{"formula": "SnCu3", "sg": "P63/mmc, No. 194", "case": "averaged over orientations, single crystal with fully diffuse surfaces", "xc": "r2SCAN with spin–orbit coupling + a Boltzmann size-effect model", "remark": "not checked against measurements; its bulk resistivity comes from a calculation that missed its lab check", "295 K resistivity of a square nanowire, 5 nm × 5 nm cross-section [μΩ cm]": 26.9, "295 K resistivity of a square nanowire, 10 nm × 10 nm cross-section [μΩ cm]": 17.0, "295 K resistivity of a square nanowire, 20 nm × 20 nm cross-section [μΩ cm]": 12.0, "295 K resistivity of a square nanowire, 50 nm × 50 nm cross-section [μΩ cm]": 9.09}
{"formula": "Ni2LiSi", "sg": "Fm-3m, No. 225", "case": "averaged over orientations, single crystal with fully diffuse surfaces", "xc": "PBEsol + a Boltzmann size-effect model", "remark": "not checked against measurements; its bulk resistivity comes from a calculation that missed its lab check", "295 K resistivity of a square nanowire, 5 nm × 5 nm cross-section [μΩ cm]": 19.3, "295 K resistivity of a square nanowire, 10 nm × 10 nm cross-section [μΩ cm]": 12.8, "295 K resistivity of a square nanowire, 20 nm × 20 nm cross-section [μΩ cm]": 9.38, "295 K resistivity of a square nanowire, 50 nm × 50 nm cross-section [μΩ cm]": 7.27}
{"formula": "ReAl6", "sg": "Cmcm, No. 63", "case": "(100) top surface, current in that plane and perpendicular to [010], single crystal with fully diffuse surfaces", "xc": "r2SCAN + a Boltzmann size-effect model", "remark": "not checked against measurements; its bulk resistivity comes from a calculation that missed its lab check", "295 K resistivity of a square nanowire, 5 nm × 5 nm cross-section [μΩ cm]": 82.6, "295 K resistivity of a square nanowire, 10 nm × 10 nm cross-section [μΩ cm]": 62.4, "295 K resistivity of a square nanowire, 20 nm × 20 nm cross-section [μΩ cm]": 51.9}
{"formula": "WC-type molybdenum phosphide", "case": "(11-20) top surface, current along [0001], single crystal with fully diffuse surfaces", "xc": "r2SCAN + a Boltzmann size-effect model", "remark": "not checked against measurements; its bulk resistivity comes from a calculation that missed its lab check", "295 K resistivity of a square nanowire, 5 nm × 5 nm cross-section [μΩ cm]": 21.9, "295 K resistivity of a square nanowire, 10 nm × 10 nm cross-section [μΩ cm]": 15.2, "295 K resistivity of a square nanowire, 20 nm × 20 nm cross-section [μΩ cm]": 11.9}
{"formula": "Nb2SnC MAX phase", "sg": "P63/mmc", "case": "(11-20) top surface, current along [1-100], single crystal with fully diffuse surfaces", "xc": "r2SCAN + a Boltzmann size-effect model", "remark": "not checked against measurements; its bulk resistivity comes from a calculation that missed its lab check", "295 K resistivity of a square nanowire, 5 nm × 5 nm cross-section [μΩ cm]": 28.0, "295 K resistivity of a square nanowire, 10 nm × 10 nm cross-section [μΩ cm]": 21.2, "295 K resistivity of a square nanowire, 20 nm × 20 nm cross-section [μΩ cm]": 17.6}
{"formula": "TiAl3-type Ga3Hf", "case": "averaged over orientations, single crystal with fully diffuse surfaces", "xc": "PBEsol + a Boltzmann size-effect model", "remark": "not checked against measurements; its bulk resistivity comes from a calculation that missed its lab check", "295 K resistivity of a square nanowire, 5 nm × 5 nm cross-section [μΩ cm]": 40.0, "295 K resistivity of a square nanowire, 10 nm × 10 nm cross-section [μΩ cm]": 25.5, "295 K resistivity of a square nanowire, 20 nm × 20 nm cross-section [μΩ cm]": 18.1, "295 K resistivity of a square nanowire, 50 nm × 50 nm cross-section [μΩ cm]": 13.8}
{"formula": "IrLi", "sg": "P-6m2, No. 187", "case": "(0001) top surface, current along [11-20], single crystal with fully diffuse surfaces", "xc": "r2SCAN + a Boltzmann size-effect model", "remark": "not checked against measurements; its bulk resistivity comes from a calculation that missed its lab check", "295 K resistivity of a square nanowire, 5 nm × 5 nm cross-section [μΩ cm]": 11.5, "295 K resistivity of a square nanowire, 10 nm × 10 nm cross-section [μΩ cm]": 9.19, "295 K resistivity of a square nanowire, 20 nm × 20 nm cross-section [μΩ cm]": 7.81}
{"formula": "φ-In2Ag", "sg": "I4/mcm, No. 140", "case": "(001) top surface, current in that plane and perpendicular to [100], single crystal with fully diffuse surfaces", "xc": "r2SCAN + a Boltzmann size-effect model", "remark": "not checked against measurements; its bulk resistivity comes from a calculation that missed its lab check", "295 K resistivity of a square nanowire, 5 nm × 5 nm cross-section [μΩ cm]": 35.1, "295 K resistivity of a square nanowire, 10 nm × 10 nm cross-section [μΩ cm]": 23.5, "295 K resistivity of a square nanowire, 20 nm × 20 nm cross-section [μΩ cm]": 17.8}
{"formula": "B2 IrAl", "sg": "Pm-3m", "case": "averaged over orientations, single crystal with fully diffuse surfaces", "xc": "r2SCAN + a Boltzmann size-effect model", "remark": "not checked against measurements; its bulk resistivity comes from a calculation that missed its lab check", "295 K resistivity of a square nanowire, 5 nm × 5 nm cross-section [μΩ cm]": 53.0, "295 K resistivity of a square nanowire, 10 nm × 10 nm cross-section [μΩ cm]": 29.9, "295 K resistivity of a square nanowire, 20 nm × 20 nm cross-section [μΩ cm]": 17.7, "295 K resistivity of a square nanowire, 50 nm × 50 nm cross-section [μΩ cm]": 9.64}
{"formula": "Rh3Nb", "sg": "P63/mmc, No. 194", "case": "(0001) top surface, current in that plane and perpendicular to [11-20], single crystal with fully diffuse surfaces", "xc": "r2SCAN + a Boltzmann size-effect model", "remark": "not checked against measurements; its bulk resistivity comes from a calculation that missed its lab check", "295 K resistivity of a square nanowire, 5 nm × 5 nm cross-section [μΩ cm]": 28.1, "295 K resistivity of a square nanowire, 10 nm × 10 nm cross-section [μΩ cm]": 20.1, "295 K resistivity of a square nanowire, 20 nm × 20 nm cross-section [μΩ cm]": 15.7}
{"formula": "Pd2Si (palladium silicide)", "sg": "P-62m, No. 189", "case": "averaged over orientations, single crystal with fully diffuse surfaces", "xc": "r2SCAN + a Boltzmann size-effect model", "remark": "not checked against measurements; its bulk resistivity comes from a calculation that missed its lab check; the phonons aren't converged", "295 K resistivity of a square nanowire, 5 nm × 5 nm cross-section [μΩ cm]": 60.8, "295 K resistivity of a square nanowire, 10 nm × 10 nm cross-section [μΩ cm]": 41.2, "295 K resistivity of a square nanowire, 20 nm × 20 nm cross-section [μΩ cm]": 31.4, "295 K resistivity of a square nanowire, 50 nm × 50 nm cross-section [μΩ cm]": 25.8}
{"formula": "B2 GaRu", "sg": "Pm-3m, No. 221", "case": "(111) top surface, current in that plane and perpendicular to [10-1], single crystal with fully diffuse surfaces", "xc": "r2SCAN + a Boltzmann size-effect model", "remark": "not checked against measurements; its bulk resistivity comes from a calculation that missed its lab check", "295 K resistivity of a square nanowire, 5 nm × 5 nm cross-section [μΩ cm]": 22.2, "295 K resistivity of a square nanowire, 10 nm × 10 nm cross-section [μΩ cm]": 16.0, "295 K resistivity of a square nanowire, 20 nm × 20 nm cross-section [μΩ cm]": 13.0}
{"formula": "211 MAX phase AlTa2C", "case": "averaged over orientations, single crystal with fully diffuse surfaces", "xc": "PBEsol + a Boltzmann size-effect model", "remark": "not checked against measurements; its bulk resistivity comes from a calculation that missed its lab check", "295 K resistivity of a square nanowire, 5 nm × 5 nm cross-section [μΩ cm]": 68.2, "295 K resistivity of a square nanowire, 10 nm × 10 nm cross-section [μΩ cm]": 44.8, "295 K resistivity of a square nanowire, 20 nm × 20 nm cross-section [μΩ cm]": 33.0, "295 K resistivity of a square nanowire, 50 nm × 50 nm cross-section [μΩ cm]": 26.1}
{"formula": "NaCl-type lutetium monosulfide", "case": "averaged over orientations, single crystal with fully diffuse surfaces", "xc": "r2SCAN with spin–orbit coupling + a Boltzmann size-effect model", "remark": "not checked against measurements; its bulk resistivity comes from a calculation that missed its lab check; the phonons aren't converged", "295 K resistivity of a square nanowire, 5 nm × 5 nm cross-section [μΩ cm]": 46.1, "295 K resistivity of a square nanowire, 10 nm × 10 nm cross-section [μΩ cm]": 36.3, "295 K resistivity of a square nanowire, 20 nm × 20 nm cross-section [μΩ cm]": 31.8, "295 K resistivity of a square nanowire, 50 nm × 50 nm cross-section [μΩ cm]": 29.3}
{"formula": "CsCl-type CuPd", "case": "(110) top surface, current along [001], single crystal with fully diffuse surfaces", "xc": "r2SCAN + a Boltzmann size-effect model", "remark": "not checked against measurements; its bulk resistivity comes from a calculation that missed its lab check", "295 K resistivity of a square nanowire, 5 nm × 5 nm cross-section [μΩ cm]": 29.8, "295 K resistivity of a square nanowire, 10 nm × 10 nm cross-section [μΩ cm]": 17.3, "295 K resistivity of a square nanowire, 20 nm × 20 nm cross-section [μΩ cm]": 10.7}
{"formula": "Li2AuGa", "sg": "F-43m", "case": "averaged over orientations, single crystal with fully diffuse surfaces", "xc": "PBEsol + a Boltzmann size-effect model", "remark": "not checked against measurements; its bulk resistivity comes from a calculation that missed its lab check", "295 K resistivity of a square nanowire, 5 nm × 5 nm cross-section [μΩ cm]": 25.2, "295 K resistivity of a square nanowire, 10 nm × 10 nm cross-section [μΩ cm]": 16.5, "295 K resistivity of a square nanowire, 20 nm × 20 nm cross-section [μΩ cm]": 12.2, "295 K resistivity of a square nanowire, 50 nm × 50 nm cross-section [μΩ cm]": 9.67}
{"formula": "SnP (tin monophosphide)", "sg": "I4mm, No. 107", "case": "(101) top surface, current in that plane and perpendicular to [010], single crystal with fully diffuse surfaces", "xc": "r2SCAN + a Boltzmann size-effect model", "remark": "not checked against measurements; its bulk resistivity comes from a calculation that missed its lab check", "295 K resistivity of a square nanowire, 5 nm × 5 nm cross-section [μΩ cm]": 200, "295 K resistivity of a square nanowire, 10 nm × 10 nm cross-section [μΩ cm]": 117, "295 K resistivity of a square nanowire, 20 nm × 20 nm cross-section [μΩ cm]": 75.7}
{"formula": "nickeline (nickel arsenide)", "case": "averaged over orientations, single crystal with fully diffuse surfaces", "xc": "r2SCAN + a Boltzmann size-effect model", "remark": "not checked against measurements; its bulk resistivity comes from a calculation that missed its lab check; the lattice has imaginary phonons at 295 K in one or more functionals", "295 K resistivity of a square nanowire, 5 nm × 5 nm cross-section [μΩ cm]": 31.6, "295 K resistivity of a square nanowire, 10 nm × 10 nm cross-section [μΩ cm]": 22.9, "295 K resistivity of a square nanowire, 20 nm × 20 nm cross-section [μΩ cm]": 18.6, "295 K resistivity of a square nanowire, 50 nm × 50 nm cross-section [μΩ cm]": 16.2}
{"formula": "L10 ZnNi", "case": "(100) top surface, current along [010], single crystal with fully diffuse surfaces", "xc": "r2SCAN + a Boltzmann size-effect model", "remark": "not checked against measurements; its bulk resistivity comes from a calculation that missed its lab check", "295 K resistivity of a square nanowire, 5 nm × 5 nm cross-section [μΩ cm]": 43.7, "295 K resistivity of a square nanowire, 10 nm × 10 nm cross-section [μΩ cm]": 24.4, "295 K resistivity of a square nanowire, 20 nm × 20 nm cross-section [μΩ cm]": 14.5}
{"formula": "LaOs2Si2", "sg": "I4/mmm", "case": "(100) top surface, current along [010], single crystal with fully diffuse surfaces", "xc": "r2SCAN + a Boltzmann size-effect model", "remark": "not checked against measurements; its bulk resistivity comes from a calculation that missed its lab check", "295 K resistivity of a square nanowire, 5 nm × 5 nm cross-section [μΩ cm]": 79.5, "295 K resistivity of a square nanowire, 10 nm × 10 nm cross-section [μΩ cm]": 52.6, "295 K resistivity of a square nanowire, 20 nm × 20 nm cross-section [μΩ cm]": 38.9}
{"formula": "SrAg2Ge2", "sg": "I4/mmm", "case": "(110) top surface, current along [1-11], single crystal with fully diffuse surfaces", "xc": "r2SCAN + a Boltzmann size-effect model", "remark": "not checked against measurements; its bulk resistivity comes from a calculation that missed its lab check", "295 K resistivity of a square nanowire, 5 nm × 5 nm cross-section [μΩ cm]": 35.4, "295 K resistivity of a square nanowire, 10 nm × 10 nm cross-section [μΩ cm]": 23.0, "295 K resistivity of a square nanowire, 20 nm × 20 nm cross-section [μΩ cm]": 16.7}
{"formula": "Pd2LuSi2", "sg": "I4/mmm, No. 139", "case": "averaged over orientations, single crystal with fully diffuse surfaces", "xc": "r2SCAN + a Boltzmann size-effect model", "remark": "not checked against measurements; its bulk resistivity comes from a calculation that missed its lab check", "295 K resistivity of a square nanowire, 5 nm × 5 nm cross-section [μΩ cm]": 42.7, "295 K resistivity of a square nanowire, 10 nm × 10 nm cross-section [μΩ cm]": 30.1, "295 K resistivity of a square nanowire, 20 nm × 20 nm cross-section [μΩ cm]": 23.8, "295 K resistivity of a square nanowire, 50 nm × 50 nm cross-section [μΩ cm]": 20.1}
{"formula": "Zn2AuAg", "sg": "Fm-3m, No. 225", "case": "averaged over orientations, single crystal with fully diffuse surfaces", "xc": "r2SCAN with spin–orbit coupling + a Boltzmann size-effect model", "remark": "not checked against measurements; its bulk resistivity comes from a calculation that missed its lab check", "295 K resistivity of a square nanowire, 5 nm × 5 nm cross-section [μΩ cm]": 23.9, "295 K resistivity of a square nanowire, 10 nm × 10 nm cross-section [μΩ cm]": 15.4, "295 K resistivity of a square nanowire, 20 nm × 20 nm cross-section [μΩ cm]": 11.1, "295 K resistivity of a square nanowire, 50 nm × 50 nm cross-section [μΩ cm]": 8.61}
{"formula": "RhTi2", "sg": "I4/mmm, No. 139", "case": "(111) top surface, current in that plane and perpendicular to [1-10], single crystal with fully diffuse surfaces", "xc": "r2SCAN + a Boltzmann size-effect model", "remark": "not checked against measurements; its bulk resistivity comes from a calculation that missed its lab check", "295 K resistivity of a square nanowire, 5 nm × 5 nm cross-section [μΩ cm]": 70.0, "295 K resistivity of a square nanowire, 10 nm × 10 nm cross-section [μΩ cm]": 42.0, "295 K resistivity of a square nanowire, 20 nm × 20 nm cross-section [μΩ cm]": 27.8}